Simulation summary

When RhNbO4 (C2/m) is calculated with DFT (r2SCAN), the electron mass (along b) is 0.26 m_e, the electron mass (at 3° from a) is 2.5 m_e and the electron mass (at 3° from the normal to the ab plane) is 5.0 m_e.

We ran DFT (r2SCAN) on Zr6IrPd (I4/mmm) and found that its absorption of a small sphere in water (400 to 700 nm) is 16 μm²/μm³ and its absorption of a small sphere in water (700 to 1350 nm) is 3.8 μm²/μm³.